[DFT (r2SCAN)] CsKGe2 [P23]: density = 3.57 g/cm³, energy above competing phases = 15 meV/atom, cohesive energy = 2.61 eV/atom
[DFT (r2SCAN)] HgSi2O4 [F-43m]: density = 5.07 g/cm³, cohesive energy = 5.45 eV/atom